First-principles data

According to LDA, NbTiSi2 [Pmn21] has a density of states within about 0.2 eV of the Fermi energy of 0.532 states/eV per atom.
According to GGA-PBEsol, TaNi5 [F-43m] (+2.4% strain along [111], no Poisson relaxation) has a density of states within about 0.2 eV of the Fermi energy of 0.773 states/eV per atom, a total energy per atom referenced to zero strain of 8.174 meV atom⁻¹ and a uniaxial stress σ (positive in tension) of 9.219 GPa.
According to HSE, BeZnB [F-43m] has a density of states within about 0.2 eV of the Fermi energy of 0.234 states/eV per atom and a ⟨vF⟩ of 11.39 10⁵ m/s.
At the GGA-PBEsol level, BaMgIn3 [I-4m2] ((001) biaxial strain, ε∥ = +1%, ε⊥ = 0) shows a density of states within about 0.2 eV of the Fermi energy of 0.339 states/eV per atom, a total energy per atom referenced to zero strain of 1.628 meV atom⁻¹ and a mean in-plane stress (negative in compression) of 0.862 GPa.